DFT results

r²SCAN predicts that RhSeCl (space group P63mc) has a net magnetic moment of 0.00 μB per atom.